Simulation summary

formula, space group, system, method, remark, substitution energy E_sub [eV]
ordered ZnS0.625Te0.375, P3m1, "Hg substitutional on Zn (Hg_Zn) (site 6 of 8), 1-in-32 replacement", MACE-MPA-0 (machine-learned potential), -, 1.2
Mg2CdHgSe4, I-42m, "As substituting for Se, 1 in 16", PET-OMat-S (machine-learned potential), -, 1.8
Al9Mo3Ti4, P4/mmm, "W substitutional on Ti (W_Ti) (site 2 of 3), 1-in-8 replacement", r²SCAN-L, doubtful: it includes the strain energy of another functional's geometry, 1.1
AgMg3Ca2, P63/mmc, "Hg substitutional on Ag (Hg_Ag), 1-in-6 replacement", r²SCAN+SOC, doubtful: it includes the strain energy of another functional's geometry, -0.7
Ni5B3, Fmmm, "Zn substitutional on Ni (Zn_Ni) (4-fold site), 1-in-20 replacement", HSE06 hybrid DFT, -, 0.9
GaCo4Y2Ge3, C222, "Al substitutional on Ge (Al_Ge) (4-fold site), 1-in-9 replacement", r²SCAN+SOC, -, 0.1
ThSrK2Se4, P2/m, "Ce substitutional on Th (Ce_Th), 1-in-4 replacement", optB86b-vdW, doubtful: it includes the strain energy of another functional's geometry, 0.6
Y3Cu7Zn2, C2/m, "Ta substituting for Y (16-fold site), 1 in 9", HSE06 hybrid DFT, doubtful: it includes the strain energy of another functional's geometry, 2.0